crystal & method & remark & thermochemical reaction threshold ΔE(0 K) [eV] \\
\hline
dissociative electron attachment to gas-phase WCl5(NH2) producing WCl5⁻ and NH2 & CCSD(T)//ωB97X-D3(BJ) & not checked against measurements; some of this molecule's thresholds have a large triples correction & -1.11 \\
gas-phase dissociative ionization e⁻ + MnCp(CO)2(PF3) → MnCp(CO)(PF3) + CO⁺ + 2 e⁻ & ωB97M-V//ωB97X-D3(BJ) & not checked against measurements; the double hybrid and the other functionals disagree; a ground state's spin is unsure & 16.12 \\